{"compound": "Al₀.₅In₀.₅P/In₀.₀₆₂₅Al₀.₉₃₇₅As₀.₉₃₇₅P₀.₀₆₂₅ interface (substrate: GaAs(110))", "method": "HSE06 + SOC", "barrier height for electrons going from Al0.5In0.5P to In0.0625Al0.9375As0.9375P0.0625 [eV]": -0.070}
{"compound": "orthorhombic CaSc₂O₄", "space_group": "Cmcm", "system": "Caᵢ, under the most favorable growth conditions for the defect", "method": "r²SCAN with HSE06 band edges", "remark": "further charges may be stable", "midgap formation energy [eV]": 0.75}
{"compound": "orthorhombic Ni₁₄RhPt", "space_group": "Amm2", "method": "r2SCAN", "asymmetry parameter η of the Rh EFG tensor": 0.56, "V_zz(Pt) [×10²¹ V/m²]": -2.94, "asymmetry parameter η of the Pt EFG tensor": 0.67}
{"compound": "rhombohedral PuCl₂F", "space_group": "R3m", "method": "r²SCAN+rVV10 shifted to the HSE06 gap", "refractive index for 589 nm light polarised normal to the c axis": 1.82, "n (E ∥ c, λ = 589 nm)": 1.77}
{"compound": "1L-HfSe₃/1L-BiITe", "method": "HSE06 with a spin-orbit shift", "calculated E_g(BiITe) [eV]": 0.974, "calculated E_g(HfSe₃) [eV]": 1.053}
{"compound": "orthorhombic Ca₃Pt₂In₂", "space_group": "Pbcm", "method": "r2SCAN", "V_zz(Pt) [×10²¹ V/m²]": 27.1, "asymmetry parameter η of the Pt EFG tensor": 0.47}
{"compound": "hexagonal FeInO₃", "method": "r²SCAN + SOC", "m_orb(Fe) for M ∥ c [μB]": 0.016, "Fe orbital magnetic moment (spin quantization axis along [120]) [μB]": 0.016}
{"compound": "monoclinic K₂AuOH", "space_group": "P2₁/m", "system": "197Au nuclear gamma resonance (NGR) spectrum", "method": "r2SCAN", "quadrupole splitting (QS) at the Au site [mm/s]": -0.62, "V_zz(Au) [×10²¹ V/m²]": -5.65, "asymmetry parameter η of the Au EFG tensor": 0.51}
{"compound": "VNiP", "space_group": "P-62m", "method": "r²SCAN + SOC", "magneto-crystalline anisotropy energy density K_MCA [MJ/m³]": 0.070, "magneto-crystalline anisotropy energy E_MCA [meV per magnetic atom]": 0.015}
{"compound": "cubic Ca₆Ge₂N", "space_group": "Fm3̄m", "method": "r2SCAN", "energy above the ground-state hull [meV/atom]": 29, "cohesive energy [eV/atom]": 3.54}
{"compound": "orthorhombic Nb₂CoIr₅", "space_group": "Amm2", "method": "r²SCAN + SOC", "magneto-crystalline anisotropy energy density K_MCA [MJ/m³]": 0.42, "magneto-crystalline anisotropy energy E_MCA [meV per magnetic atom]": 0.30}
{"compound": "orthorhombic Y₂Mo₃O₁₂", "space_group": "Pba2", "system": "300 K", "method": "r2SCAN", "100 × τ_4ph⁻¹/τ_total⁻¹ for heat-carrying modes": 7, "off-diagonal contribution to lattice thermal conductivity in percent": 46}
{"compound": "tetragonal AgAu₂Zn₅", "space_group": "I4/mmm", "system": "197Au nuclear gamma resonance (NGR) spectrum", "method": "r2SCAN", "quadrupole splitting (QS) at the Au site [mm/s]": -0.69, "V_zz(Au) [×10²¹ V/m²]": -6.47, "asymmetry parameter η of the Au EFG tensor": 0.00}
{"compound": "rhombohedral Ba₇Zr(BO₃)₆", "space_group": "R3̄", "system": "V_O, on the 18f position with (x, y, z) = (0.04, 0.87, 0.17)", "method": "HSE06", "(−2/−1) charge transition level below the CBM [eV]": 0.14}
{"compound": "CaIn/a-SiO₂ interface", "method": "r2SCAN", "remark": "a learned potential made the glass", "unrelaxed work of separation [J m⁻²]": 1.718}
{"compound": "La2Ti2O7", "space_group": "P21", "system": "on the r2SCAN structure", "experiment": "optical gap 4.0 eV", "method": "G₀W₀@r²SCAN", "calculated band gap E_g [eV]": 4.61}
{"compound": "BiClTe on WSi2N4", "method": "HSE06 with a spin-orbit shift", "calculated E_g(WSi₂N₄) [eV]": 2.730, "calculated E_g(BiClTe) [eV]": 1.337}
{"compound": "hexagonal AgCuAl₂O₄", "space_group": "P6̄m2", "method": "r²SCAN + SOC", "remark": "The undoped crystal's own electrons and holes change the coefficient by 10 μV/K or more up to 10¹⁸ per cm³ at 900 K, and the second set's often at heavier doping and lower temperature too. Those values hang on the gap, and on giving electrons and holes the same relaxation time. r2SCAN usually makes a gap too narrow. HSE06 gives these bands a gap of 2.34 eV", "undoped thermopower at 600 K with ∇T along a [μV K⁻¹]": 38, "thermoelectric power of the undoped crystal parallel to the c axis at 600 K [μV K⁻¹]": -1098}
{"compound": "monoclinic La₆NiAu₂N", "space_group": "P2₁/c", "method": "r2SCAN", "V_zz(Au) [×10²¹ V/m²]": 15.5, "asymmetry parameter η of the Au EFG tensor": 0.78}
{"compound": "Sr5BiAs2", "space_group": "I4/mcm", "method": "r²SCAN+rVV10", "average volume per atom [A^3/atom]": 33.7}
{"compound": "rhombohedral ordered Ga₀.₅Al₀.₅O", "space_group": "R3̄m", "method": "r2SCAN", "V_zz(Al) [×10²¹ V/m²]": 0.87}
{"compound": "orthorhombic LaAuS₂", "space_group": "Pnnm", "method": "GW (G₀W₀@r²SCAN)", "calculated band gap E_g [eV]": 2.73}
{"compound": "Bi2Sb2Te3Se3", "space_group": "R3m", "system": "holes", "method": "HSE06 + SOC", "maximum S²σ/τ at 300 K for abs(S) ≥ 100 μV/K [×10¹⁰ W/(m K² s)]": 7.9}
{"compound": "BaZr(BO3)2", "space_group": "R-3", "system": "V on Zr's site, in the growth that favours it most", "method": "r²SCAN with HSE06 band edges", "midgap formation energy [eV]": 0.76}